{"compound": "adsorbate-free cubic-phase TaN(100) with structural distortion", "system": "surface Ta atom (bonded to 5 N and H, and to C of the adsorbate; 0.7 Å below the adsorbate-free surface's top heavy atom) beside intact adsorbed SiMe2(NMe2)2, surface concentration Γ = 0.65 nm⁻²", "method": "r2SCAN ΔSCF on r2SCAN+rVV10 geometries", "remark": "its lab check passed, but had no case like this; the thin slab distorts; the surface is metastable, as it has a lower form; partly dissociated, with a bond stretched by over 18%; the slab is probably too thin, so it may be 0.4 eV off; its calibration, in a metal, may not carry over", "Fermi-referenced Ta 4f7/2 XPS binding energy calibrated to a single measured peak [eV]": 23.83}